| crystal | case | functional | remark | result |
|---|---|---|---|---|
| amorphous SiO₂ with 4.1 OH/nm² | reaction O-H* + Hf(MeCp)2Me(OMe) → O-Hf(MeCp)2(OMe)* + CH4 (Hf(MeCp)2Me(OMe) = methoxo(methyl)bis(methylcyclopentadienyl)hafnium) at a full inhibitor layer of butylphosphonic acid (bound by BuPO3H2 + OH* → PC4H10O3* + H2O; 3.4 per nm²), less one molecule per cell,, 1.45 nm² cell, gas at 10 Pa | transition-state theory on HSE06-D3(BJ)//r2SCAN+rVV10 | not checked against measurements; a spectator ligand has slipped on or left its metal; one patch of a glass that a learned potential made; the slab has a lower form; with estimated vibrations | base-10 logarithm of the unimolecular rate constant from the adsorbed state in s⁻¹ at 250 °C -2.9 |
| bare Ru(0001) | reaction [C5H6O2]H* + Ru(EtCp)2 → [C5H6O2]Ru(EtCp)* + EtCpH (Ru(EtCp)2 = bis(ethylcyclopentadienyl)ruthenium) at a full inhibitor layer of acetylacetone (enol) (bound by Hacac → C5H7O2* + ½ H2; 2.5 per nm²), 1.57 nm² cell, gas at 10 Pa | transition-state theory on optB88-vdW//r2SCAN+rVV10 | not checked against measurements; with estimated vibrations | base-10 logarithm of the unimolecular rate constant from the adsorbed state in s⁻¹ at 250 °C -10.0 |
| amorphous Al₂O₃ with 7.2 OH/nm² | reaction O-[C4H12NSi]* + MoCp2H2 → O-MoH(C5H5)2* + [C4H12NSi]H (MoCp2H2 = bis(cyclopentadienyl)dihydridomolybdenum) at a full inhibitor layer of bis(dimethylamino)dimethylsilane (bound by SiMe2(NMe2)2 + H* → SiC4H12N* + C2H7N; 1.8 per nm²), less one molecule per cell,, 1.11 nm² cell, gas at 10 Pa | transition-state theory on ωB97M-V//r2SCAN+rVV10 | not checked against measurements; from a constrained structure, not a true saddle; one patch of a glass that a learned potential made; the slab has a lower form; with estimated vibrations | base-10 logarithm of the unimolecular rate constant from the adsorbed state in s⁻¹ at 250 °C -21.0 |
| amorphous HfO₂ with 6.7 OH/nm² | reaction O-H* + Hf(NMe2)4 → O-Hf(NMe2)3* + HNMe2 (Hf(NMe2)4 = tetrakis(dimethylamido)hafnium) at a full inhibitor layer of ethanethiol (bound by EtSH + OH* → C2H5S* + H2O; 3.3 per nm²), less one molecule per cell,, 1.19 nm² cell, gas at 10 Pa | transition-state theory on rev-vdW-DF2//r2SCAN+rVV10 | not checked against measurements; an unconfirmed saddle; one patch of a glass that a learned potential made; with estimated vibrations | base-10 logarithm of the unimolecular rate constant from the adsorbed state in s⁻¹ at 250 °C 10.7; log10 kr (reverse reaction, kr in s⁻¹) at 250 °C 12.4; base-10 logarithm of the reactive sticking coefficient, 250 °C -0.1 |
| amorphous Si3N4 with 4.3 NH2 and 4.3 NH per nm² | reaction Ru(tmm)(CO)3 → Ru(tmm)(CO)2* + CO (Ru(tmm)(CO)3 = tricarbonyl(trimethylenemethane)ruthenium) at a full inhibitor layer of pivalic acid (bound by tBuCOOH + NH2* → C5H9O2* + NH3; 3.4 per nm²), less one molecule per cell,, 1.16 nm² cell, gas at 10 Pa | transition-state theory on HSE06-D3(BJ)//r2SCAN+rVV10 | not checked against measurements; an unconfirmed saddle; its edge-sharing tetrahedra may be unusually reactive; one patch of a glass that a learned potential made; the slab has a lower form; with estimated vibrations | base-10 logarithm of the unimolecular rate constant from the adsorbed state in s⁻¹ at 250 °C -14.2 |
| bare W(110) | reaction [C2H5O]* + Hf(OtBu)4 → OtBu* + [C2H5O]Hf(OtBu)3 (Hf(OtBu)4 = tetrakis(tert-butoxo)hafnium) at a full inhibitor layer of ethanol (bound by EtOH → C2H5O* + ½ H2; 6.7 per nm²), 1.48 nm² cell, gas at 10 Pa | transition-state theory on rev-vdW-DF2//r2SCAN+rVV10 | not checked against measurements; from a constrained structure, not a true saddle; with estimated vibrations | base-10 logarithm of the unimolecular rate constant from the adsorbed state in s⁻¹ at 250 °C -42.5 |